Calculations on a Pb atom occupying an In lattice site (next to 2 Ir) in In₄IrBa (Pmma, orthorhombic) (1/16 substitution) with PBEsol yield a density of states within about 0.4 eV of the Fermi energy of 0.316 states/eV per atom.